DFT results

According to SevenNet-l3i5 (machine-learned potential), yttrium incorporated on the scandium sublattice (YSc) in a sheet of Sc1 Se2 (1 in 12) has a substitution energy of -0.3 eV.
According to HSE06 hybrid DFT, eta-Ti₃N₂(112̄0) surface (7.5 Å film) has a work function of 3.1 eV.
According to r2SCAN meta-GGA, monoclinic Al3 Ga1 S4 Se2 (Cm) has a volume of 25 Å³/atom.
According to HSE06 hybrid DFT, a neutral antimony antisite on the hafnium site (SbHf) in hexagonal Hf1 La3 Sb5 (P6₃/mcm) (36-atom cell, from the pure elements) (remark: doubtful: it includes the strain energy of another functional's geometry) has a formation energy of 3.1 eV.
According to PBEsol+DMFT, tetragonal Al5 Rh1 Ti1 (P4/mmm) has a largest lasting moment of a d shell in the paramagnet of 0.162 μB and a largest instantaneous moment of a d shell of 1.653 μB.
At the GGA-PBEsol level, PbFCl-type NdSF(100) surface (9.7 Å film) shows an ionization energy of 5.0 eV.
According to r2SCAN+D3(BJ), orthorhombic Cu2 La2 O5(010) surface (Pbam) (5.2 Å film) (remark: doubtful) has a work function of 4.1 eV.
At the r2SCAN meta-GGA level, a neutral boron interstitial defect (Bᵢ) in trigonal Au3 Bi5 Sb1 (P31m) (27-atom cell) shows a density of states within about 0.4 eV of the Fermi level of 0.448 states/eV per atom.
According to rev-vdW-DF2, a neutral arsenic antisite on the aluminum site (AsAl) (site 1 of 7) in rhombohedral Al7 As4 P3 (R3m) (42-atom cell, from the pure elements) (remark: doubtful: it includes the strain energy of another functional's geometry) has a formation energy of 2.6 eV.
At the rMS-RPBEl level, the (100) surface of CrIr (Pmma) (6.3 Å film) (remark: doubtful: it includes the strain energy of another functional's geometry) shows a surface energy of 2.5 J/m2.
At the HSE06 hybrid DFT level, hexagonal Hf2 N2 Se1 (P6₃/mmc) shows a lattice constant a of 3.615 Å and a lattice constant c of 13.17 Å.
According to HSE06 hybrid DFT, tin incorporated on the magnesium sublattice (SnMg) in monoclinic Ca1 Cu1 Mg1 (P2₁/c) (1 in 8) has a density of states within about 0.4 eV of the Fermi level of 0.437 states/eV per atom.
At the PBEsol+DMFT level, zirconium incorporated on the titanium sublattice (ZrTi) in tetragonal Nb1 O6 Pb2 Ti1 (P4/mmm) (1 in 4) shows a largest lasting moment of a d shell in the paramagnet of 0.204 μB and a largest instantaneous moment of a d shell of 1.474 μB.
According to GGA-PBEsol, triclinic VO₂ (vanadium(IV) oxide) (P1̄) has a net magnetic moment of 0.3 μB/atom.
At the r2SCAN+SOC level, hexagonal In1 Ni3 Sn5 (P6/mmm) shows a density of states within about 0.4 eV of the Fermi level of 0.565 states/eV per atom.
At the HSE06 hybrid DFT level, monoclinic Al1 Ca2 Ga1 Ir2(001) surface (C2/c) (8.3 Å film) (remark: doubtful: it includes the strain energy of another functional's geometry) shows a surface energy of 1.2 J/m2.
According to RS-DDH, a neutral cesium antisite on the rubidium site (CsRb) in trigonal Cd2 Cs1 P2 Rb1 (P3̄m1) (24-atom cell) has a calculated widest gap near the Fermi level of 0.984 eV and a calculated gap between filled and empty levels of 0.984 eV.
At the GGA-PBEsol level, a neutral hafnium monovacancy (VHf) in tetragonal C1 Hf2 In1 Zr1 (P4/mmm) (30-atom cell, from the pure elements) shows a formation energy of 2.2 eV.
At the HSE06 hybrid DFT level, a (100) surface slab of Ag1 Br2 Cs1 (about 10 Å thick, with Cu for the outermost Ag) shows an ionization energy of 5.9 eV.
According to HISS, thortveitite-type In2Ge2O7 (C2/m) has a calculated widest gap near the Fermi level of 5.122 eV and a calculated gap between filled and empty levels of 5.122 eV. Experiment gives it a band gap of 4.43 eV.
At the r2SCAN meta-GGA level, rhombohedral Ag1 Al6(112̄0) surface (R3̄m) (7.2 Å film) shows a work function of 4.1 eV.
According to TASK, monoclinic Ba2 Cu2 S1 Se2 (C2/m) has a calculated widest gap near the Fermi level of 1.952 eV and a calculated gap between filled and empty levels of 1.952 eV.
At the r2SCAN meta-GGA level, trigonal F9 Ga2 Sc1 (P3̄m1) (remark: doubtful: two programs disagree under PBEsol) shows a bulk modulus of 117 GPa.
According to HSE06 hybrid DFT, MgCd3B8 (P6/mmm) has a density of states within about 0.4 eV of the Fermi level of 0.156 states/eV per atom.
According to r2SCAN meta-GGA, a neutral indium monovacancy (VIn) (site 5 of 5) in trigonal As4 Ga1 In5 P2 (P3m1) (48-atom cell) has a mean outward shift of the defect site's first shell of neighbours of -0.309 Å and a largest shift of a host atom of 0.354 Å.
According to WC, indium incorporated on the aluminum sublattice (InAl) (3-fold site) in hexagonal Al5 Ba3 (P6₃/mmc) (1 in 20) has a density of states within about 0.4 eV of the Fermi level of 0.498 states/eV per atom.
According to r2SCAN meta-GGA, a neutral O interstitial in Sc5Pd4Si6 (C2/m) (30-atom cell) has a largest shift of a host atom of 0.289 Å.
According to SCAN, hafnium incorporated on the copper sublattice (HfCu) in chalcopyrite copper thiogallate (I4̄2d) (1 in 8) (remark: doubtful: the moment doesn't fit the electron count, so bands are partly filled on this k-mesh) has a net spin moment of the cell of 1.657 μB and a largest spin moment on one atom of 0.659 μB.
At the GGA-PBEsol level, a (001) surface slab of Sb1 Y2 (about 8 Å thick, with Sc for the outermost Y) shows a work function of 3.1 eV.
At the r2SCAN meta-GGA level, a (110) surface slab of Cu1 Ni2 Sb1 (about 10 Å thick, with Ag for the outermost Cu) shows a density of states within about 0.2 eV of the Fermi level of 0.601 states/eV per atom.
According to GGA-PBEsol, a neutral antimony antisite on the gallium site (SbGa) (site 4 of 7) in monoclinic As3 Ga7 Sb4 (Cm) (42-atom cell, from the pure elements) has a formation energy of 1.6 eV.
At the r2SCAN+D3(BJ)-ATM level, a neutral silver monovacancy (VAg) (site 3 of 3) in tetragonal Ag5 Pt1 (P4/mmm) (24-atom cell) shows a density of states within about 0.4 eV of the Fermi level of 0.355 states/eV per atom.